DFT results

## Ir(111) with a quarter monolayer of O adsorbed at fcc hollows in a (2×2) pattern, surface Ir atom (bonded to 9 Ir, and to N of the adsorbate; 1.2 Å below the adsorbate-free surface's top heavy atom) beside reacted pyridine (split into C5H4N (on Ir and O) and H (on Ir)), areal coverage of 0.98 per square nanometer
PBEsol ΔSCF on r²SCAN+rVV10 geometries results
remark: its lab check passed, but had no case like this; other products may be lower
core-level Ir 4f7/2 binding energy (from the Fermi level, calibrated to one measured line): 60.60 eV
core-level Ir 4f7/2 binding-energy shift (relative to the substrate's own line): -0.21 eV